Computed values

[r²SCAN] Zn4SeS3 (P-43m), Pd on Zn's site, an ordered alloy: QTAIM charge of the Pd atom with the defect in the 0 charge state = 0.43 e, QTAIM charge of the Pd atom with the defect in the -1 charge state = 0.23 e, QTAIM charge of the Pd atom with the defect in the -2 charge state = -0.06 e